Calculated properties

We ran rev-vdW-DF2 on (CH<sub>3</sub>)<sub>3</sub>CN-precovered Mo(321) (3.0 (CH<sub>3</sub>)<sub>3</sub>CN per nm²) with adsorbed HCOOH (slab area 1.67 × 10⁻¹⁴ cm² per cell) (remark: this method missed its lab check on clean surfaces; the layer rearranges into a lower form than its reference; the search may have missed a lower arrangement of the layer; the clean surface's cell may differ in width) and found that its change in adsorption energy relative to the clean surface (positive = weaker binding) is 0.35 eV.

We ran RPBE//rev-vdW-DF2 on CH2 adsorbed on Rh(111) precovered with 1.3 hfac per nm² (1.57 nm² cell, hfac: hexafluoroacetylacetonate) (remark: the same calculation in rev-vdW-DF2 missed its lab check on clean surfaces; the clean surface's cell may differ in width) and found that its change in adsorption energy relative to the clean surface (positive = weaker binding) is 0.03 eV.

When CH2 adsorbed on Ru(0001) precovered with 2.5 acac per nm² (1.59 nm² cell, acac: acetylacetonate) is calculated with r²SCAN+rVV10//rev-vdW-DF2 (remark: the same calculation in rev-vdW-DF2 missed its lab check on clean surfaces; the clean surface's cell may differ in width), the change in adsorption energy relative to the clean surface (positive = weaker binding) is 0.18 eV.

When CH<sub>3</sub>CH<sub>2</sub>I adsorbed on the (111) face of iridium already covered with 1.9 cyclopentadienyl ligands per square nanometer (slab area 1.61 × 10⁻¹⁴ cm² per cell) is calculated with r²SCAN+rVV10//rev-vdW-DF2 (remark: the same calculation in rev-vdW-DF2 missed its lab check on clean surfaces; the layer has a lower arrangement that the search missed; the clean surface's cell may differ in width), the change in adsorption energy relative to the clean surface (positive = weaker binding) is 0.29 eV.